HfSTe (space group P21/m, No. 11), neutral native S interstitial, 24-atom supercell, referenced to the pure elements by rVV10 => defect formation energy 0.84 eV
NbCr (space group Pm-3m), neutral Cr-on-Nb antisite, 32-atom cell by DFT (PBEsol) => density of states within about 0.4 eV of the Fermi level 0.966 states/eV per atom